Task: estimate the LC-ωPBE-D3(BJ)/SMD//B3LYP-D4 result for Ga–O bond cleavage in Ga(OH)F(H2O)-OGa(OH)2(H2O) (a cluster model of Ga2O3) by OH⁻ in aqueous solution (explicit solvation by 3 extra waters, 1 molar etchant, hydrolytic mechanism) (remark: this method missed its lab check; the metal has fewer neighbors than in many solids, so may react far more easily than its film; the metal may hold too few waters; ωB97M-V's barriers on metals are below measured ones; forms with a further bridge, which can be much lower, were left out).
Answer: Gibbs free energy of activation ΔG‡ at 25 °C for the greatest climb from the reactants or any previously reached minimum 25.5 kJ mol⁻¹ and per-bond log10 TST rate (rate in s⁻¹) for 1 M etchant at T = 25 °C 8.3

Q: What does r²SCAN+rVV10 give for a top Sn atom (originally bonded to 5 O) carrying 4 OCH3 (the surface has 4 H on its O atoms) on (110) face of rutile SnO2 without adsorbates (1.29 nm² surface cell) (remark: a state may be metastable; sensitive to the slab's thickness)?
A: The QTAIM charge of the Sn atom is 2.51 e, the total Bader charge on the ligands is -2.49 e, the outward shift of the Sn atom is 2.79 Å, the bond length from the Sn atom to its nearest bonded surface atom is 2.07 Å and the number of remaining Sn–surface bonds is 2.

Task: estimate the r²SCAN+rVV10 result for antipolar orthorhombic (Pbca) HfO2 with N on 6.25% of the anion sites and compensating vacancies on 3.12% of the O sites (stress-free, Hf32O58N4 cell).
Answer: effective coordination number (ECN) of Hf 6.6, mean bond length around Hf 2.131 Å, effective coordination number (ECN) of N 3.7, mean bond length around N 2.149 Å, effective coordination number (ECN) of O 3.4 and mean bond length around O 2.129 Å

Q: What does ωB97M-V//ωB97X-D3(BJ) give for the gas-phase abstraction Rh(acac)(cod) + OH → Rh(CH3C(O)CHC(CH2)O)(cod) + H2O (acac: acetylacetonate, cod: 1,5-cyclooctadiene)?
A: The Eckart tunneling correction factor for the highest transition state at 100 °C is 1, the Eckart tunneling correction factor for the highest transition state at 200 °C is 1, the Eckart tunneling correction factor for the highest transition state at 300 °C is 1 and the Eckart tunneling correction factor for the highest transition state at 400 °C is 1.

Q: What does r²SCAN+rVV10//rev-vdW-DF2 give for the bond scission of adsorbed CHNC(CH3)NC that gives CNC(CH3)NC* and H* on nickel (111) (remark: the same calculation in rev-vdW-DF2 missed its lab check)?
A: The activation energy (E_a) relative to the adsorbed reactant state is 0.17 eV.

Task: estimate the r²SCAN+rVV10//rev-vdW-DF2 result for the RhF dissociation step (RhF(a) → Rh(a) + F(a)) on Rh(111) with an existing nitrogen adlayer of 6.0 atoms/nm² (surface cell area 1.01 nm²) (remark: this method puts whole depositions too far uphill; the layer has a lower arrangement that the search missed; the slab's lower magnetic state isn't used).
Answer: energy change of the surface reaction, each species adsorbed on its own 0.29 eV

Q: What does HSE06 on r²SCAN geometries give for cobalt replacing germanium at the Shockley partial of 30° character in cubic germanium (space group Fd-3m) (Burgers vector 1/6⟨112⟩, line along ⟨110⟩, glide plane (111), core structure: glide set, with its core atoms paired along the line, one defect per 16.1 Å of line) (remark: the same calculation in r2SCAN missed its lab check in Si; an electronic state is unsure)?
A: The E_b to the dislocation (E_b > 0 attractive), E_F at midgap, q_core = -1, q_bulk = -2 is 0.68 eV and the binding energy to the dislocation in charge state -1 (positive = attractive) is 0.81 eV.

Q: What does r²SCAN give for (Ca, Hf)-codoped w-GaN with Ca on 16.7% and Hf on 16.7% of cation sites ((0001) growth plane, +2% biaxial strain, disorder represented by a single quasi-random Ga32Ca8Hf8N48 supercell) (remark: not checked against measurements)?
A: The longitudinal acoustic velocity along c (open circuit) is 5.92 km/s.

Task: estimate the ωB97M-V/SMD//B3LYP-D4 result for HF-mediated Si–Ge bond scission in the SiGe model cluster Si(GeH3)3-GeH3 in water (with 3 extra explicit water molecules and 1 M etchant, via an associative route) (remark: this method missed its lab check).
Answer: free energy of the pre-reaction complex with respect to the isolated reactants at 25 °C 27.3 kJ mol⁻¹, Gibbs energy change at 25 °C on going from the separated reactants to transition state 1 (Si-F formation accompanied by 2 H transfers) 103.1 kJ mol⁻¹, Gibbs free energy of the first intermediate (adduct) relative to the separated reactants at 25 °C 90.4 kJ mol⁻¹, ΔG(IM2) relative to isolated reactants (bond cleaved, new group on central atom, T = 25 °C) 107.6 kJ mol⁻¹, ΔG(TS3, 2 H transfers) vs. separated reactants at 25 °C 112.3 kJ mol⁻¹ and product-complex free energy at 25 °C, referenced to the free reactants -18.3 kJ mol⁻¹

Task: estimate the PBEsol on r²SCAN geometries result for glide by [001] on the (010) slip plane of orthorhombic titanium monosilicide (space group Pnma) (1.82 Å separation of the atomic planes across the slip cut, lattice constants a > c > b) (remark: not checked against measurements).
Answer: unstable stacking fault energy γ_usf with relaxation only normal to the slip plane 2265 mJ/m²

Q: What does transition-state theory on r²SCAN+rVV10 give for MoCl5 adsorbed on a full inhibitor layer of phenol (bound by phenol → C6H5O* + ½ H2; 2.6 per nm²) on bare molybdenum(110) (1.54 nm² supercell) (remark: not checked against measurements; each molecule is taken to wait as the bound ion; the adsorbed precursor is ionized, so this holds only at about one per cell; with estimated vibrations)?
A: The activation energy for molecular desorption from the Arrhenius equation at 400 °C is 1.52 eV, the log10 of the pre-exponential for desorption of the adsorbed molecule without reaction, in s⁻¹, at 400 °C is 16.8, the log10 k_des (k_des in s⁻¹) for desorption of the intact molecule at 250 °C is 2.2, the log10 k_des (k_des in s⁻¹) for desorption of the intact molecule at 400 °C is 5.5 and the log10 k_des (k_des in s⁻¹) for desorption of the intact molecule at 550 °C is 7.5.

Task: estimate the HSE06 result for orthorhombic Sn2Li7 (space group Cmmm) (r2SCAN-optimized geometry with lattice parameters c < a < b).
Answer: G/A (ballistic) across (111) 0.185 ×10¹⁵ S/m²

Q: What does r²SCAN+rVV10 give for a cluster of 2 Ir atoms on a single layer of 1T-HfS2 (best structure found, including reacted configurations) (remark: it reacts with the surface, and a lower structure may well be missing)?
A: The d_min(Ir-Ir) in the cluster is 2.64 Å, the closest contact with a surface S atom is 2.27 Å, the Σq_Bader over the cluster atoms is -0.45 e, the cluster net spin magnetic moment from Hirshfeld analysis is 0.0 μB and the adhesion energy relative to the free cluster frozen in its supported geometry (positive = bound) is 8.98 eV.

Task: estimate the rev-vdW-DF2 result for adsorbed cyclo[CH2CH2CHCHCH] on the Si-terminated Mo5Si3(110) surface (remark: this method missed its lab check).
Answer: ΔE_f [CH4(g)/H2(g) reference] 4.13 eV

Task: estimate the HSE06 (partly with r²SCAN force constants) + T-matrix and Boltzmann transport result for a Cr-for-In substitution in cubic indium(III) oxide (C2-symmetric In site, charge +1, 2 unpaired electrons, no free-carrier scattering, 1e20 defects/cm³) (remark: the same calculation in r2SCAN missed its lab check on dopants that give free carriers; leaves out scattering by the defect's spin or reorientation).
Answer: average mass-only phonon-defect scattering rate at 0.5 THz 0.0043 ns⁻¹, average mass-only phonon-defect scattering rate at 1 THz 0.066 ns⁻¹, average mass-only phonon-defect scattering rate at 1.5 THz 0.33 ns⁻¹, average mass-only phonon-defect scattering rate at 2 THz 1.0 ns⁻¹, average mass-only phonon-defect scattering rate at 3 THz 5.8 ns⁻¹ and average mass-only phonon-defect scattering rate at 4 THz 23 ns⁻¹

Task: estimate the PBEsol ΔSCF on r²SCAN+rVV10 geometries result for a surface Ti atom (bonded to 8 Si, and to N of the adsorbate; level with the adsorbate-free surface's top heavy atom; one of 2 alike) beside intact adsorbed benzotriazole on clean C54-TiSi2(001) (adsorbed at a surface density of 0.64 × 10¹⁴ per cm²) (remark: its lab check passed, but had no case like this; the thin slab distorts; the surface is metastable, as it has a lower form; its calibration, in a metal, may not carry over).
Answer: Ti 2p3/2 binding energy (referenced to the Fermi level, calibrated to one measured line) 453.91 eV

Q: What does r²SCAN+rVV10 give for Al/F co-substituted polar orthorhombic Hf0.5Zr0.5O2, Al at 12.5% of the cation sublattice and F at 6.25% of the anion sublattice (σ = 0, Hf14Zr14Al4O60F4 SQS (one configuration), homogeneous P reversal through Pbcm, O anions traversing the metal planes) (remark: not checked against measurements; a more distorted form of the stress-free polar phase is lower)?
A: The ferroelectric switching barrier is 158.8 meV per formula unit, the reaction energy of polarization switching, E_final − E_initial, without dopant rearrangement is 17.9 meV per formula unit and the half the switched polarization along c is 80.9 μC/cm2.

Task: estimate the scalar-relativistic ωB97M-V result for an isolated pair of neutral Zn and Tc atoms (lowest electronic state found, relative to the separate atoms) (remark: not checked against measurements).
Answer: interaction energy ΔE_int at 1.3 Å 36.12 eV, interaction energy ΔE_int at 1.4 Å 23.88 eV, interaction energy ΔE_int at 1.5 Å 15.78 eV, interaction energy ΔE_int at 1.6 Å 10.18 eV, interaction energy ΔE_int at 1.8 Å 4.091 eV and interaction energy ΔE_int at 2 Å 1.555 eV

Task: estimate the r²SCAN+rVV10//rev-vdW-DF2 result for the reaction SiClOC(CH3)(CHC(CH3)(O))* → SiOC(CH3)(CHC(CH3)(O))* + Cl* on Co/Si-terminated CoSi(100) (remark: not checked against measurements; the slab's lower magnetic state isn't used).
Answer: energy change of the surface reaction, each species adsorbed on its own 0.32 eV

Q: What does ωB97M-V//ωB97X-D3(BJ) give for the gas-phase dissociative ionization e⁻ + ZrCl3(NHtBu) → ZrCl2(NHtBu) + Cl⁺ + 2 e⁻ (remark: not checked against measurements)?
A: The 0 K thermochemical limit for the reaction is 18.00 eV.

Q: What does HSE06 ΔSCF give for an O atom (bonded to 2 Si at 1.63 Å with an angle of 130°; 5.9 Å into the amorphous SiO2 from the interface) in a stack of amorphous HfO2 on amorphous SiO2 (remark: atoms' shifts narrowly missed their lab check; one small model of the interface; includes this model's interface dipole)?
A: The ΔE_B(O 1s) referenced to the average line position inside the a-HfO2 layer is 1.87 eV.

Task: estimate the transition-state theory on optB88-vdW//r²SCAN+rVV10 result for the reaction O-[C3H9Si]* + MoO2Cl2 → O-MoOCl2(O[C3H9Si])* at a full inhibitor layer of (dimethylamino)trimethylsilane (bound by SiMe3(NMe2) + H* → SiC3H9* + C2H7N; 2.7 per nm²), less one molecule per cell, on a-MoO3 surface (4.1 OH nm⁻²) representing the native oxide of molybdenum (lateral cell area 1.46 nm², under 10 Pa of gas) (remark: not checked against measurements; from a constrained structure, not a true saddle; one patch of a glass that a learned potential made; with estimated vibrations).
Answer: log10[k(400 °C)/s⁻¹] for the adsorbed precursor state reacting -5.1

Q: What does ωB97M-V/SMD//B3LYP-D4 give for the second transition state in the aqueous cleavage of the Ti-N bond of TiF3-NH2 (a cluster model of the oxidised surface of a nitride of Ti) by HF with H3O⁺ (3 further explicit waters, etchant at 1 mol/L, its parts already together, a path on which the metal first binds the new group; at this point: Ti-N breaks and H transfer)?
A: The WBI(Ti–N_leaving) is 0.12, the IAO charge on the central Ti atom is 1.68 e and the IAO-derived partial atomic charge on the N being displaced is -0.84 e.

Q: What does PW6B95-D3(BJ)//ωB97X-D3(BJ) give for the gas-phase reaction SiCl4 + H2O → SiCl3OH + HCl?
A: The enthalpy change from reactants to products at 298 K is -19.4 kJ mol⁻¹.